Computed values

formula & system & method & remark & result \\
\hline
wurtzite-type AlN with gallium substituted on 8.33% and gadolinium on 8.33% of the cation sites & stress-free, one quasi-random Al40Ga4Gd4N48 cell, uniform polarization reversal through the layered hexagonal structure & r2SCAN+rVV10 & - & spontaneous polarization P$_{s}$ (half the switched charge along c) 128.4 μC cm⁻²; average anion displacement relative to the cations 1.191 Å; effective charge of an anion over its travel -2.97 e \\
o-Hf$_{0.5}$Zr$_{0.5}$O$_{2}$ (Pca2₁, polar) & (101) film at -2% biaxial strain, one quasi-random Hf16Zr16O64 cell, uniform polarization reversal through the tetragonal structure & r2SCAN+rVV10 & not checked against measurements & spontaneous polarization P$_{s}$ (half the switched charge along c) 58.3 μC cm⁻²; projection of the spontaneous electric polarisation onto the film normal 42.8 μC cm⁻² \\
wurtzite-type AlN with boron substituted on 4.17% and gadolinium on 4.17% of the cation sites & stress-free, one quasi-random Al44B2Gd2N48 cell, uniform polarization reversal through the layered hexagonal structure & GGA-PBEsol & - & spontaneous polarization P$_{s}$ (half the switched charge along c) 133.2 μC cm⁻² \\
wurtzite AlN with Y on 33.3% of the cation sites & (0001) film at -1% biaxial strain, one quasi-random Al32Y16N48 cell, uniform polarization reversal through the layered hexagonal structure & LDA & - & spontaneous polarization P$_{s}$ (half the switched charge along c) 112.0 μC cm⁻² \\